Simulation summary

[r2SCAN's bands fitted to HSE06's (with spin-orbit coupling)] Au3La3Sb4 [I-43d, no. 220], temperature: 900, bands: hse06, doping: 19: HSE06+SOC band gap of the bands used (negative for band overlap) = 0.77 eV
[r2SCAN's bands fitted to HSE06's (with spin-orbit coupling)] MgZn3Te4 [I-42m], temperature: 900, bands: hse06, doping: 19: HSE06+SOC band gap of the bands used (negative for band overlap) = 2.11 eV
[r2SCAN's bands fitted to HSE06's (with spin-orbit coupling)] InTe [P63/mmc, no. 194], temperature: 600, bands: hse06, doping: 19: HSE06+SOC band gap of the bands used (negative for band overlap) = 0.70 eV
[r2SCAN's bands fitted to HSE06's (with spin-orbit coupling)] ZnGeAsP [I212121, no. 24], temperature: 600, bands: hse06, doping: 19: HSE06+SOC band gap of the bands used (negative for band overlap) = 1.59 eV
[r2SCAN's bands fitted to HSE06's (with spin-orbit coupling)] CuBiTe2 [P3m1, no. 156], temperature: 600, bands: hse06, doping: 19: HSE06+SOC band gap of the bands used (negative for band overlap) = 0.03 eV
[r2SCAN's bands fitted to HSE06's (with spin-orbit coupling)] ordered ZnGeAs0.5P1.5 [C2, no. 5], temperature: 300, bands: hse06, doping: 19: HSE06+SOC band gap of the bands used (negative for band overlap) = 1.76 eV
[r2SCAN's bands fitted to HSE06's (with spin-orbit coupling)] Mg5Te4S [I-4], temperature: 900, bands: hse06, doping: 20: HSE06+SOC band gap of the bands used (negative for band overlap) = 3.05 eV
[r2SCAN's bands fitted to HSE06's (with spin-orbit coupling)] CdInAlTe4 [I-4], temperature: 900, bands: hse06, doping: 19: HSE06+SOC band gap of the bands used (negative for band overlap) = 1.74 eV
[r2SCAN's bands fitted to HSE06's (with spin-orbit coupling)] chalcopyrite SnMgP2, temperature: 900, bands: hse06, doping: 20: HSE06+SOC band gap of the bands used (negative for band overlap) = 2.09 eV
[r2SCAN's bands fitted to HSE06's (with spin-orbit coupling)] CdI2-type SiS2 [P-3m1], temperature: 600, bands: hse06, doping: 19: HSE06+SOC band gap of the bands used (negative for band overlap) = 2.21 eV
[r2SCAN's bands fitted to HSE06's (with spin-orbit coupling)] PdBa4O6 [R-3c, no. 167], temperature: 900, bands: hse06, doping: 19: HSE06+SOC band gap of the bands used (negative for band overlap) = 2.89 eV
[r2SCAN's bands fitted to HSE06's (with spin-orbit coupling)] ordered MgGeAs1.5P0.5 [C2, no. 5], temperature: 600, bands: hse06, doping: 19: HSE06+SOC band gap of the bands used (negative for band overlap) = 1.77 eV
[r2SCAN's bands fitted to HSE06's (with spin-orbit coupling)] Ga4SnSb2Te [I-42m], temperature: 600, bands: hse06, doping: 19: HSE06+SOC band gap of the bands used (negative for band overlap) = 0.63 eV
[r2SCAN's bands fitted to HSE06's (with spin-orbit coupling)] Ga4HgSb4Te [Cm, no. 8], temperature: 600, bands: hse06, doping: 19: HSE06+SOC band gap of the bands used (negative for band overlap) = 0.38 eV
[r2SCAN's bands fitted to HSE06's (with spin-orbit coupling)] In4La4O11 [P1, no. 1], temperature: 900, bands: hse06, doping: 19: HSE06+SOC band gap of the bands used (negative for band overlap) = 2.04 eV
[r2SCAN's bands fitted to HSE06's (with spin-orbit coupling)] ordered Bi2Te1.5S1.5 [R3m, no. 160], temperature: 600, bands: hse06, doping: 20: HSE06+SOC band gap of the bands used (negative for band overlap) = 0.06 eV